DFT results

| crystal | space group | theory | hafnium 5d density of states at the Fermi energy per eV per hafnium atom | antimony 5s density of states at the Fermi energy per eV per antimony atom | antimony 5p density of states at the Fermi energy per eV per antimony atom | arsenic 4s density of states at the Fermi energy per eV per arsenic atom | arsenic 4p density of states at the Fermi energy per eV per arsenic atom |
|---|---|---|---|---|---|---|---|
| hexagonal ordered HfSb₀.₅As₀.₅ | P6₃/mmc, #194 | DFT-r2SCAN | 0.42 | 0.005 | 0.032 | 0.001 | 0.021 |